First-principles data

Q: What does HISS give for N-for-O substitution near the interface of a-SiO2 capping a-InGaZnO4 (model 2) (depth in a-InGaZnO4 = 6.4 Å, relative to interface 1) (remark: one site in one model; a metastable level in HSE06; a nearby site is lower; a lower state of another sort isn't counted; includes a wider rearrangement of the stack; the same calculation in HSE06 missed its lab check)?
A: The Et − Ev (+2/+1), a-InGaZnO4 is 2.15 eV and the Et − Ev (+1/0), a-InGaZnO4 is 2.14 eV.

Task: estimate the DFT-r2SCAN result for O vacancy with added H near the amorphous Al2O3/amorphous InGaZnO4 interface (depth in a-Al2O3 = 1.2 Å, relative to interface 1) (remark: one site in one model; one charge is only metastable; the passivant doesn't stay bonded at the defect; includes a wider rearrangement of the stack; the same calculation in HSE06 missed its lab check).
Answer: Et − Ev (+3/+2), a-InGaZnO4 3.16 eV